Crystal & Case & Method & Remark & Result \\
\hline
otherwise H-terminated Si(001)-(2×1) & reaction SnH3* + H* → SnH2* + H2(g) (elimination from an adsorbed fragment; the group's H leaves with the other site's H) at the two atoms of one dimer (Ge-SnH3 and Ge-H), cell area 2.36 nm² & HSE06-D3(BJ)//r²SCAN+rVV10 with a ωB97M-V cluster correction & not checked against measurements & reaction barrier 1.90 eV \\
otherwise H-covered Si(001)-2×1 with rebonded SB steps & reaction SiH3CH3(g) → SiH2CH3* + H* (dissociative adsorption) at the two atoms of the upper terrace's last dimer (bare Si and bare Si), 4.73 nm² cell & HSE06-D3(BJ)//r²SCAN+rVV10 with a ωB97M-V cluster correction & r2SCAN+rVV10 missed its lab check on barriers & ΔE‡ (from the adsorbed state) 0.24 eV; apparent barrier referenced to separated reactants -0.16 eV; activation energy for the back reaction 2.22 eV; overall reaction barrier, maximum energy rise from any state to a subsequent state 0.24 eV \\
α-cristobalite SiO$_{2}$(101) with a single-silanol surface concentration of 4.9 × 10¹⁴ cm⁻² & reaction O-H* + SiMe3(NHSiMe3) → O-SiMe2(NHSiMe3)* + CH4 (first ligand exchange), cell area 1.63 nm² & HSE06-D3(BJ)//r²SCAN+rVV10 & r2SCAN+rVV10 missed its lab check on barriers & intrinsic activation energy (adsorbed state to transition state) 1.90 eV; E(TS) − E(separated reactants) 0.88 eV; reverse activation energy relative to the adsorbed products 3.30 eV; overall E$_{a}$ (max. rise from any state to a later state, incl. desorption) 1.90 eV \\
hydroxylated anatase TiO2(001), with 4.7 terminal OH per nm² & reaction O-H* + (O)2Ti(OiPr)2* → (O)3Ti(OiPr)* + iPrOH (later ligand exchange; following O-H* + Ti(OiPr)4 → O-Ti(OiPr)3* + iPrOH and then O-H* + O-Ti(OiPr)3* → (O)2Ti(OiPr)2* + iPrOH; the grafted Ti is bonded to two O of the surface), 1.28 nm² cell & HSE06-D3(BJ)//r²SCAN+rVV10 & r2SCAN+rVV10 missed its lab check on barriers; may be largely strain & ΔE‡ 0.53 eV; reverse activation energy from the adsorbed products 0.11 eV; effective energy barrier including the desorption step (largest climb from any state to any later state) 1.17 eV \\
otherwise H-covered 4H-SiC(11$\bar{2}$0) & reaction H(g) + NH2* → NH* + H2(g) (abstraction by a radical) at a surface Si atom, H bonded to a neighbouring C, A = 1.07 nm² per cell & HSE06-D3(BJ)//r²SCAN+rVV10 & r2SCAN+rVV10 missed its lab check on barriers & ΔE‡ (from the adsorbed state) 0.56 eV; apparent barrier referenced to separated reactants 0.55 eV; reverse activation energy from the adsorbed products 0.31 eV; effective energy barrier including the desorption step (largest climb from any state to any later state) 0.56 eV \\
amorphous Si2N2O with 1.7 NH2, 3.4 OH and 3.4 NH per nm² & etch step (*NH)2(*O)Si(OH) + HF(g) → (*NH)2(*O)SiF + H2O(g) (HF replacing OH), at the Si that starts bonded to O at 1.62, O at 1.66, N at 1.70 and N at 1.73 Å, whose 1.62 Å bond breaks, 1.18 nm² cell & rev-vdW-DF2//r²SCAN+rVV10 & r2SCAN+rVV10 missed its lab check on barriers; its edge-sharing tetrahedra may be unusually reactive; one patch of a glass that a learned potential made; one site of one small amorphous model; the surface is metastable, as it has a lower form & barrier height ΔE‡ above the adsorbed pre-reaction complex 1.22 eV; ΔE‡ measured from the separated reactants 0.61 eV; reverse activation energy relative to the adsorbed products 1.26 eV \\
a-Al$_{2}$O$_{3}$ (7.2 OH/nm²) & reaction SiMe3(OMe) → SiMe3* + OMe* (SiMe3(OMe) = methoxytrimethylsilane), surface cell area 1.11 nm² & ωB97M-V//r²SCAN+rVV10 & r2SCAN+rVV10 missed its lab check on barriers; one patch of a glass that a learned potential made; the slab has a lower form & barrier height measured from the adsorbed state 1.17 eV; transition-state energy referenced to the reactants at infinite separation -0.11 eV \\
amorphous Si4O5N2 & reaction Si-N + H2O → Si-OH + H-N of one molecule with one Si-N bond, at the bond with the lowest transition state found & rev-vdW-DF2 on r²SCAN+rVV10 geometries & barely checked against measurements; a learned potential made the glass; probably about 0.2 eV too low, to judge by coupled cluster on molecules; the attacked bond doesn't fully break & ΔE‡ relative to the molecule's lowest minimum beside the bond 0.62 eV \\
a-InGaZnO$_{4}$ (6.9 OH/nm²) & reaction OH* + N2H4 → NHNH2* + H2O (surface group's replacement), cell area 1.16 nm² & r²SCAN+rVV10 & not checked against measurements; a higher saddle may lie on the way; one patch of a glass that a learned potential made; the barrier may be largely the molecule's release from another site & intrinsic activation energy (adsorbed state to transition state) 1.06 eV; E(TS) − E(separated reactants) -0.39 eV; reverse activation energy relative to the adsorbed products 0.82 eV; overall E$_{a}$ (max. rise from any state to a later state, incl. desorption) 1.24 eV \\
uncovered (10$\bar{1}$0) surface of beta-phase Si$_{3}$N$_{4}$ & etch step CH3Cl(g) → CH3 (on 1 N) + Cl (on 1 Si), with the surface's N-Si parted (CH3Cl breaking its C-Cl bond), cell area 1.32 nm² & RPBE//r²SCAN+rVV10 & not checked against measurements & barrier height ΔE‡ above the adsorbed pre-reaction complex 0.66 eV; ΔE‡ measured from the separated reactants 0.11 eV; energy barrier for the reverse reaction 3.45 eV \\
HfF$_{4}$(100) with a single HfF$_{4}$ unit added & ligand transfer F* + AlCl(CH3)2 → Cl* + AlF(CH3)2, which hands Cl to the added Hf atom (originally bonded to 6 F), 1.52 nm² supercell & r²SCAN+rVV10 & this method missed its lab check on barriers; a barrierless path may exist; a higher saddle may lie on the way; a lower path may exist & barrier height measured from the adsorbed state 0.36 eV; energy of the TS referenced to the separated reactants -1.36 eV; reverse activation energy from the adsorbed products 0.58 eV; overall activation barrier including product desorption (maximum energy increase from any state to a subsequent one) 1.98 eV \\
AlN(10$\bar{1}$0) with NH$_{2}$ and H coadsorbed on all surface Al and N sites, respectively (one per site) & reaction N-AlMeCl* + NH2 → N-AlCl(CH2)* + NH3 (hydrogen abstraction by a radical; following N-H* + AlMe2Cl → N-AlMeCl* + CH4; the grafted Al is bonded to one N and one NH2 of the surface), cell area 0.93 nm² & HSE06-D3(BJ)//r²SCAN+rVV10 & not checked against measurements & intrinsic activation energy (adsorbed state to transition state) 0.20 eV; E(TS) − E(separated reactants) 0.00 eV; reverse activation energy relative to the adsorbed products 0.74 eV; overall E$_{a}$ (max. rise from any state to a later state, incl. desorption) 0.27 eV \\
bare Ru(0001) surface & reaction HCOOH → O2CH* + H* (by O-H scission), surface cell area 1.01 nm² & RPBE//r²SCAN+rVV10 & r2SCAN+rVV10 missed its lab check on barriers & barrier height measured from the adsorbed state 0.40 eV; transition-state energy referenced to the reactants at infinite separation 0.24 eV \\
otherwise clean GaN(11-20) & reaction H2(g) + C2H5* → H* + C2H6(g) (exchange with a surface group; the molecule's H atom bonds to the surface group's C atom, and the rest of the molecule stays on the surface) at a surface Ga atom, a neighbouring N bears H, 1.14 nm² cell & ωB97M-V//r²SCAN+rVV10 & not checked against measurements & ΔE‡ (from the adsorbed state) 1.87 eV; apparent barrier referenced to separated reactants 1.70 eV; reverse activation energy from the adsorbed products 2.16 eV; effective energy barrier including the desorption step (largest climb from any state to any later state) 1.87 eV \\
adsorbate-free wurtzite ZnO(10$\bar{1}$0) & ligand transfer O* + Hhfac → O-H* + hfac*, which hands hfac to a top Zn atom (originally bonded to 3 O), 1.34 nm² supercell & RPBE//r²SCAN+rVV10 & not checked against measurements; a higher saddle may lie on the way; a lower path may exist; the saddle covers only a later part of the step; the saddle may be that of another motion & E$_{TS}$ − E$_{IS}$ 0.12 eV; energy of the TS referenced to the separated reactants -0.99 eV; overall activation energy, taken as the largest climb from any state to a later one 0.48 eV \\
W(110) + 3.5 F nm⁻² (terrace) & etch step *WO2 + *F → WO2F(g) (the W is an adatom, and takes F from the terrace), 1.13 nm² supercell & rev-vdW-DF2//r²SCAN+rVV10 & not checked against measurements; a higher saddle may lie on the way & kinetic barrier 0.90 eV; reverse activation energy from the adsorbed products 1.11 eV \\